DFT results

With r²SCAN+rVV10 shifted to the HSE06 gap, we obtain for K2Se5S4 (P1) a static refractive index n(0) of 2.52, an ε_inf of 6.35, an index of refraction at 589 nm of 2.96, a zero-frequency electronic birefringence Δn(0) of 0.567, a 589 nm birefringence of 0.633 and a direct absorption onset at α = 1 μm⁻¹ of 1.89 eV.

With r²SCAN+rVV10 shifted to the HSE06 gap, we obtain for FrSn2Cl5 (I4/mcm) a static refractive index n(0) of 2.01, an ε_inf of 4.03, an index of refraction at 589 nm of 2.08, a zero-frequency electronic birefringence Δn(0) of 0.063, a 589 nm birefringence of 0.088 and a constringence of 17.

Calculations on Na4PbSi2S6 (C2) with r²SCAN shifted to the HSE06 gap yield a static refractive index n(0) of 2.25, an ε_inf of 5.07, an index of refraction at 589 nm of 2.37, a zero-frequency electronic birefringence Δn(0) of 0.094, a 589 nm birefringence of 0.110 and a constringence of 14.

Calculations on TlHgScBr6 (P312) with r²SCAN+rVV10 shifted to the HSE06 gap yield a static refractive index n(0) of 2.07, an ε_inf of 4.30, an index of refraction at 589 nm of 2.19, a zero-frequency electronic birefringence Δn(0) of 0.037, a 589 nm birefringence of 0.054 and a constringence of 11.

With r²SCAN+U+rVV10 shifted to the HSE06 gap, we obtain for Cs4Mn3Cl10 (I4/mmm) a static refractive index n(0) of 1.75, an ε_inf of 3.06, an index of refraction at 589 nm of 1.78, a zero-frequency electronic birefringence Δn(0) of 0.001, a 589 nm birefringence of 0.001 and a constringence of 41.

Calculations on K2TlNpO5 (Immm) with r²SCAN shifted to the HSE06 gap+SOC yield a static refractive index n(0) of 1.99, an ε_inf of 3.95, an index of refraction at 589 nm of 2.07, a zero-frequency electronic birefringence Δn(0) of 0.059, a 589 nm birefringence of 0.082 and a direct absorption onset at α = 1 μm⁻¹ of 2.68 eV.

Calculations on C4H14Cl4N2Pd (P21/c) with r²SCAN+rVV10 shifted to the HSE06 gap yield a static refractive index n(0) of 1.89, an ε_inf of 3.59, an index of refraction at 589 nm of 2.04, a zero-frequency electronic birefringence Δn(0) of 0.124, a 589 nm birefringence of 0.284 and a constringence of 4.6.

Calculations on Ra3HgTa2O9 (P-3m1) with r²SCAN shifted to the HSE06 gap yield a static refractive index n(0) of 2.10, an ε_inf of 4.40, an index of refraction at 589 nm of 2.14, a zero-frequency electronic birefringence Δn(0) of 0.011, a 589 nm birefringence of 0.011 and a constringence of 33.

Calculations on C16H16ClNO2S2 (Pc) with r²SCAN+rVV10 shifted to the HSE06 gap yield a static refractive index n(0) of 1.87, an ε_inf of 3.50, an index of refraction at 589 nm of 1.95, a zero-frequency electronic birefringence Δn(0) of 0.265, a 589 nm birefringence of 0.324 and a constringence of 14.

With r²SCAN+rVV10 shifted to the HSE06 gap, we obtain for Rb3Tl3AgCl8 (C2/m) a static refractive index n(0) of 1.85, an ε_inf of 3.44, an index of refraction at 589 nm of 1.97, a zero-frequency electronic birefringence Δn(0) of 0.092, a 589 nm birefringence of 0.168 and a direct absorption onset at α = 1 μm⁻¹ of 0.99 eV.

Calculations on Cu2Te2O5Br2 (P-4) with r²SCAN shifted to the HSE06 gap yield a static refractive index n(0) of 2.09, an ε_inf of 4.38, an index of refraction at 589 nm of 2.19, a zero-frequency electronic birefringence Δn(0) of 0.132, a 589 nm birefringence of 0.149 and a constringence of 12.

Calculations on Rb2WF7 (Pmn21) with r²SCAN+U shifted to the HSE06 gap yield a static refractive index n(0) of 1.51, an ε_inf of 2.27, an index of refraction at 589 nm of 1.53, a zero-frequency electronic birefringence Δn(0) of 0.023, a 589 nm birefringence of 0.016 and a direct absorption onset at α = 1 μm⁻¹ of 5.83 eV.